Calculated properties

PBE0-D3(BJ)/SMD//B3LYP-D4 with 12 explicit outer waters gives the aqueous half-reaction [RuO3(OH)(H2O)] + e⁻ ⇌ [RuO3(OH)(H2O)]⁻ (remark: the method's mean absolute error on like measurements is 0.19 V; spin-contaminated) an E° vs SHE of 1.50 V.

PBE0-D3(BJ)/SMD//B3LYP-D4 with no outer waters predicts that the aqueous half-reaction [Ti(OH)(H2O)5]³⁺ + H⁺ + e⁻ ⇌ [Ti(H2O)6]³⁺ (remark: the same calculation in ωB97M-V/SMD missed its lab check; the method's mean absolute error on like measurements is 0.38 V) has an E° vs SHE of 0.88 V.

PBE0-D3(BJ)/SMD//B3LYP-D4 with no outer waters and a literature proton hydration energy gives the aqueous half-reaction [Cr(OH)2(H2O)4]⁺ + e⁻ ⇌ [Cr(OH)2(H2O)3] + H2O (remark: the same calculation in ωB97M-V/SMD missed its lab check; the method's mean absolute error on like measurements is 0.38 V) an E° vs SHE of -0.81 V.

ωB97M-V/C-PCM//B3LYP-D4 with no outer waters and a literature proton hydration energy gives the aqueous half-reaction [MnF3(H2O)3] + e⁻ ⇌ [MnF3(H2O)3]⁻ (remark: the same calculation in ωB97M-V/SMD missed its lab check) an E° vs SHE of 0.36 V.

ωB97M-V/SMD//B3LYP-D4 with 12 explicit outer waters gives the aqueous half-reaction [Cr(H2O)6]³⁺ + e⁻ ⇌ [Cr(H2O)6]²⁺ (remark: the method's mean absolute error on like measurements is 0.19 V) an E° vs SHE of -0.38 V.

r²SCAN-D4/SMD//B3LYP-D4 with no outer waters and a literature proton hydration energy gives the aqueous half-reaction [Cu(NO3)(H2O)5]⁺ + e⁻ ⇌ [Cu(NO3)(H2O)3] + 2 H2O (ligand, in any protonation state: nitrate) (remark: the same calculation in ωB97M-V/SMD missed its lab check; the method's mean absolute error on like measurements is 0.26 V) an E° vs SHE of 0.22 V.

LC-ωPBE-D3(BJ)/SMD//B3LYP-D4 with no outer waters and a literature proton hydration energy predicts that the aqueous half-reaction [Fe(NH3)6]³⁺ + e⁻ ⇌ [Fe(NH3)6]²⁺ (remark: the same calculation in ωB97M-V/SMD missed its lab check; the method's mean absolute error on like measurements is 0.44 V) has an E° vs SHE of 0.69 V.

PBE0-D3(BJ)/SMD//B3LYP-D4 with 12 explicit outer waters gives the aqueous half-reaction [Ce(OH)3(H2O)4]⁺ + e⁻ ⇌ [Ce(OH)3(H2O)3] + H2O (remark: the method's mean absolute error on like measurements is 0.19 V) an E° vs SHE of 1.03 V.

PBE0-D3(BJ)/SMD//B3LYP-D4 with no outer waters and a literature proton hydration energy predicts that the aqueous half-reaction [CeO(H2O)6]²⁺ + e⁻ ⇌ [Ce(OH)2(H2O)5]⁺ (remark: the same calculation in ωB97M-V/SMD missed its lab check; the method's mean absolute error on like measurements is 0.38 V) has an E° vs SHE of 0.78 V.

ωB97M-V/SMD//B3LYP-D4 with no outer waters predicts that the aqueous half-reaction [WO(OH)2(H2O)3]²⁺ + H⁺ + e⁻ ⇌ [WO(OH)(H2O)4]²⁺ (remark: this method missed its lab check; the method's mean absolute error on like measurements is 0.49 V) has an E° vs SHE of 0.15 V.

ωB97M-V/C-PCM//B3LYP-D4 with no outer waters gives the aqueous half-reaction [RuOF4(OH)]⁻ + 2 H⁺ + 2 e⁻ ⇌ [RuF4(OH)(H2O)]⁻ (remark: the same calculation in ωB97M-V/SMD missed its lab check) an E° vs SHE of 1.73 V.

ωB97M-V/SMD//B3LYP-D4 with no outer waters and a literature proton hydration energy gives the aqueous half-reaction [Cr(OH)(H2O)5]²⁺ + e⁻ ⇌ [Cr(OH)(H2O)4]⁺ + H2O (remark: this method missed its lab check; the method's mean absolute error on like measurements is 0.49 V) an E° vs SHE of -0.09 V.

ωB97M-V/SMD//B3LYP-D4 with no outer waters and a literature proton hydration energy gives the aqueous half-reaction [Mn(NH3)3(H2O)3]³⁺ + e⁻ ⇌ [Mn(NH3)3(H2O)3]²⁺ (remark: this method missed its lab check; the method's mean absolute error on like measurements is 0.49 V) an E° vs SHE of 1.59 V.

ωB97M-V/C-PCM//B3LYP-D4 with no outer waters predicts that the aqueous half-reaction [Ti(OH)4(H2O)2] + H⁺ + e⁻ ⇌ [Ti(OH)3(H2O)3] (remark: the same calculation in ωB97M-V/SMD missed its lab check) has an E° vs SHE of -0.43 V.

PBE0-D3(BJ)/SMD//B3LYP-D4 with 12 explicit outer waters predicts that the aqueous half-reaction [RuF3(OH)(H2O)2] + H⁺ + e⁻ ⇌ [RuF3(H2O)3] (remark: the method's mean absolute error on like measurements is 0.19 V) has an E° vs SHE of 0.86 V.

ωB97M-V/SMD//B3LYP-D4 with 12 explicit outer waters predicts that the aqueous half-reaction [Cu(C6H4O2)(H2O)2] + e⁻ ⇌ [Cu(C6H5O2)(OH)]⁻ + H2O (ligand, in any protonation state: catecholate) (remark: the method's mean absolute error on like measurements is 0.19 V; a ligand is largely a radical, so the oxidation state is only formal) has an E° vs SHE of -0.16 V.

ωB97M-V/C-PCM//B3LYP-D4 with no outer waters and a literature proton hydration energy predicts that the aqueous half-reaction [MoOF3(OH)(H2O)]⁻ + e⁻ ⇌ [MoF3(OH)3]²⁻ (remark: the same calculation in ωB97M-V/SMD missed its lab check; a species may have a lower form) has an E° vs SHE of -1.05 V.

ωB97M-V/SMD//B3LYP-D4 with no outer waters and a literature proton hydration energy gives the aqueous half-reaction [MoF5(OH)]⁻ + e⁻ ⇌ [MoF5(OH)]²⁻ (remark: this method missed its lab check; the method's mean absolute error on like measurements is 0.49 V) an E° vs SHE of 0.37 V.

PBE0-D3(BJ)/SMD//B3LYP-D4 with 12 explicit outer waters predicts that the aqueous half-reaction [Fe(C2H6O7P2)(H2O)5]⁺ + e⁻ ⇌ [Fe(C2H6O7P2)(H2O)4] + H2O (ligand, in any protonation state: 1-hydroxyethane-1,1-diphosphonate) (remark: the method's mean absolute error on like measurements is 0.19 V) has an E° vs SHE of 0.83 V.

r²SCAN-D4/SMD//B3LYP-D4 with no outer waters and a literature proton hydration energy gives the aqueous half-reaction [Ir(NH3)3(H2O)3]⁴⁺ + e⁻ ⇌ [Ir(NH3)3(H2O)3]³⁺ (remark: the same calculation in ωB97M-V/SMD missed its lab check; the method's mean absolute error on like measurements is 0.26 V) an E° vs SHE of 2.66 V.

r²SCAN-D4/SMD//B3LYP-D4 with no outer waters predicts that the half-reaction [V(OH)2(H2O)4]⁺(aq) + H⁺(aq) + e⁻ → [V(OH)(H2O)5]⁺(aq) (remark: the same calculation in ωB97M-V/SMD missed its lab check; the method's mean absolute error on like measurements is 0.26 V) has an E° vs SHE of -0.72 V.

ωB97M-V/SMD//B3LYP-D4 with 12 explicit outer waters predicts that the aqueous half-reaction [SnF2(OH)2(H2O)2] + 2 e⁻ ⇌ [SnF2(OH)2]²⁻ + 2 H2O (remark: the method's mean absolute error on like measurements is 0.19 V) has an E° vs SHE of -0.38 V.

DLPNO-CCSD(T)/CBS//B3LYP-D4 plus ωB97M-V/SMD solvation with no outer waters and a literature proton hydration energy predicts that the aqueous half-reaction [SnF3(OH)(H2O)2] + 2 e⁻ ⇌ [SnF3(OH)]²⁻ + 2 H2O (remark: the same calculation in ωB97M-V/SMD missed its lab check; the method's mean absolute error on like measurements is 0.29 V) has an E° vs SHE of -0.42 V.

r²SCAN-D4/SMD//B3LYP-D4 with no outer waters and a literature proton hydration energy gives the redox pair [Co(SO4)(H2O)5]⁺/[Co(SO4)(H2O)5]⁰ (aqueous, n = 1) (ligand, in any protonation state: sulfate) (remark: the same calculation in ωB97M-V/SMD missed its lab check; the method's mean absolute error on like measurements is 0.26 V) an E° vs SHE of 1.41 V.